Q: What does r2SCAN meta-GGA give for orthorhombic YFe$_{5}$P$_{3}$ (Pnma)?
A: The maximum magnetic moment on an individual atom is 2.91 μ_B, the magnetization is 0.00 T, the magnitude of the spin polarization at the Fermi level is 0.00 % and the energy advantage of parallel spin alignment over the best alternative arrangement is -53 meV per magnetic atom.

Task: estimate the r2SCAN meta-GGA result for a (120) slab of orthorhombic YReN$_{3}$ (Pnma).
Answer: work function 4.62 eV

Task: estimate the r2SCAN+rVV10 result for ZrMoO5 (P21/c).
Answer: computed band gap 2.70 eV

Task: estimate the r2SCAN+rVV10 result for tetragonal PtSnS$_{2}$ (I4/mmm).
Answer: volume per atom 20.3 Å³/atom

Q: What does r2SCAN meta-GGA give for triclinic Zn$_{3}$CoTaN$_{4}$ (P1)?
A: The density is 7.10 g cm⁻³, the ΔE vs. competing phases is 97 meV per atom and the cohesion energy is 4.41 eV atom⁻¹.

Task: estimate the r2SCAN meta-GGA result for Ba2MoN3 (Cmce).
Answer: net magnetic moment μ 0.00 Bohr magnetons per atom

Q: What does r2SCAN+U give for hexagonal Cu$_{3}$MnGa$_{2}$Rh$_{2}$O$_{9}$ (P$\bar{6}$m2)?
A: The net magnetic moment per magnetic atom with unconstrained spin directions is 0.00 μ_B.

Task: estimate the HSE06 hybrid DFT result for monoclinic SrLaCrRuO$_{6}$ (P2$_{1}$).
Answer: computed band gap 2.02 eV

Q: What does r2SCAN meta-GGA give for FeAlTeO6 (P-421m)?
A: The ΔH$_{f}$ is -1.89 eV atom⁻¹.

Task: estimate the r2SCAN+U result for tetragonal Y$_{2}$Cu$_{2}$O$_{5}$ (I4$_{1}$/amd).
Answer: maximum magnetic moment on an individual atom 0.61 μ_B, magnetization 0.00 T and energy advantage of parallel spin alignment over the best alternative arrangement -47 meV per magnetic atom

Q: What does HSE06 hybrid DFT give for rhombohedral SrLuMgZr$_{2}$N$_{5}$ (R3m)?
A: The computed lowest direct bandgap is 2.15 eV.

Q: What does r2SCAN+rVV10 give for Si2Sb2Te (P-3)?
A: The density is 4.90 g cm⁻³, the ΔE vs. competing phases is 87 meV per atom, the cohesion energy is 3.50 eV atom⁻¹ and the electronic DOS g(E$_{F}$) is 0.15 per eV per atom.

Task: estimate the r2SCAN+rVV10 result for GdBrCl (R3m).
Answer: G-modulus 15 GPa and E 37 GPa

Q: What does HSE06+D3 give for trigonal CoGaTaS$_{5}$ (P3m1)?
A: The ΔH$_{f}$ is -0.82 eV atom⁻¹.

Q: What does r2SCAN+rVV10 give for orthorhombic PaSn (Immm)?
A: The incompressibility is 66 GPa.

Task: estimate the r2SCAN+rVV10 result for MgPNS2 (Pna21).
Answer: net magnetic moment μ 0.00 Bohr magnetons per atom